First-principles data

With r2SCAN meta-GGA, we obtain for Mg2ScTaO6 (space group R3) (-0.75% biaxial strain in the (0001) plane) a lattice constant a of 5.162 Å, a lattice constant c of 14.13 Å, a density of 5.662 g/cm³, a mean distance to the nearest neighbour of 1.985 Å, a shortest distance from Ta to its first shell of neighbours of 1.931 Å and a longest distance from Ta to its first shell of neighbours of 2.062 Å. Calculations on monoclinic AlGaSb$_2$O$_8$ (space group P2, no. 3) (+1% (001) biaxial strain) with r2SCAN meta-GGA yield a lattice constant a of 4.547 Å, a lattice constant b of 5.560 Å, a lattice constant c of 4.944 Å, a density of 6.221 g/cm³, a mean distance to the nearest neighbour of 1.938 Å and a shortest distance from O to its first shell of neighbours of 1.889 Å. Calculations on orthorhombic Li$_2$HgSiSe$_2$Te$_2$ (space group Fmm2, no. 42) with HSE06 hybrid DFT yield a lattice constant a of 8.362 Å, a lattice constant b of 8.648 Å, a lattice constant c of 12.02 Å, a density of 5.009 g/cm³, a mean distance to the nearest neighbour of 2.464 Å and a shortest distance from Hg to its first shell of neighbours of 2.784 Å. With r2SCAN meta-GGA, we obtain for monoclinic PtAgCu$_3$ (space group Cm, no. 8) a lattice constant a of 4.699 Å, a lattice constant b of 2.708 Å, a lattice constant c of 10.79 Å, a density of 12.06 g/cm³, a mean distance to the nearest neighbour of 2.596 Å and a mean distance from Pt to its 12 nearest neighbours of 2.681 Å. Calculations on monoclinic ScAlN$_2$ (space group C2/m, no. 12) ([100] axis strained uniaxially by +1%) with r2SCAN meta-GGA yield a lattice constant a of 10.17 Å, a lattice constant b of 3.031 Å, a lattice constant c of 5.281 Å, a density of 4.140 g/cm³, a mean distance to the nearest neighbour of 2.099 Å and a shortest distance from Sc to its first shell of neighbours of 2.134 Å. With r2SCAN meta-GGA, we obtain for tetragonal BeCd$_4$Se$_5$ (space group I$\bar{4}$, no. 82) a lattice constant a of 9.342 Å, a lattice constant c of 5.953 Å, a density of 5.456 g/cm³ and a mean distance to the nearest neighbour of 2.451 Å. With DFT (PBEsol), we obtain for tetragonal YFe$_2$GeSi (space group I4mm, no. 107) (+1.5% (001) biaxial strain) a lattice constant a of 3.996 Å, a lattice constant c of 9.498 Å, a density of 6.597 g/cm³, a mean distance to the nearest neighbour of 2.420 Å, a shortest distance from Si to its first shell of neighbours of 2.240 Å and a longest distance from Si to its first shell of neighbours of 2.240 Å. With r2SCAN meta-GGA, we obtain for B2NP (space group I-42d) (at 3 GPa) a lattice constant a of 4.099 Å, a lattice constant c of 8.089 Å, a density of 3.255 g/cm³, a mean distance to the nearest neighbour of 1.708 Å, a shortest distance from B to its first shell of neighbours of 1.636 Å and a longest distance from B to its first shell of neighbours of 1.636 Å. When CaSiO3 (Pm-3m) is measured, the density is 4.25 g/cm³ (perovskite). With r2SCAN meta-GGA, we obtain for cubic calcium metasilicate perovskite (space group Pm$\bar{3}$m, no. 221) a lattice constant a of 3.571 Å, a density of 4.236 g/cm³, a mean distance to the nearest neighbour of 1.933 Å, a shortest distance from Ca to its first shell of neighbours of 2.525 Å and a longest distance from Ca to its first shell of neighbours of 2.525 Å. Calculations on orthorhombic Na$_2$GeBr$_4$ (space group Cmmm, no. 65) with HSE06 hybrid DFT yield a lattice constant a of 8.556 Å, a lattice constant b of 12.00 Å, a lattice constant c of 4.138 Å, a density of 3.424 g/cm³, a mean distance to the nearest neighbour of 2.873 Å and a mean distance from Br to its 4 nearest neighbours of 2.933 Å. Calculations on tetragonal Ti$_2$Zr$_2$N (space group P4/mmm, no. 123) with r2SCAN meta-GGA yield a lattice constant a of 4.207 Å, a lattice constant c of 4.633 Å, a density of 5.917 g/cm³, a mean distance to the nearest neighbour of 2.320 Å and a mean distance from Ti to its 2 nearest neighbours of 2.103 Å. With r2SCAN meta-GGA, we obtain for rhombohedral PbSc$_2$RuO$_6$ (space group R3, no. 146) a lattice constant a of 5.479 Å, a lattice constant c of 14.63 Å, a density of 6.473 g/cm³, a mean distance to the nearest neighbour of 2.062 Å, a shortest distance from Pb to its first shell of neighbours of 2.370 Å and a longest distance from Pb to its first shell of neighbours of 2.370 Å.